Computed values

We ran HSE06 ΔSCF on r2SCAN geometries on substitutional tellurium on the oxygen site (TeO) in monoclinic zirconium dioxide (charge 0, on the O site with 3 Zr at 2.05 to 2.16 Å, atom: Zr with 7 O at 2.04 to 2.37 Å and 1 Te at 3.37 Å, 3.4 Å from the defect) (remark: such values missed their lab check, which had only other elements) and found that its Zr 3d BE shift vs. pristine crystal is 0.16 eV.
When a Zr atom (bonded to 7 O at 2.09 to 2.32 Å; 3.8 Å from the defect's centre; 3.6 Å into the orthorhombic Hf0.5Zr0.5O2 from the interface) at interstitial H (charge +1; 2.2 Å into the orthorhombic Hf0.5Zr0.5O2 from the interface) in a stack of orthorhombic Hf0.5Zr0.5O2(100) on amorphous SiO2 is calculated with r2SCAN ΔSCF on HSE06 geometries (remark: atoms' shifts narrowly missed their lab check; one small model of the interface; the alloy is an ordered stand-in), the core-level Zr 3d binding-energy shift (relative to the mean line inside the orthorhombic Hf0.5Zr0.5O2 without the defect) is 0.17 eV.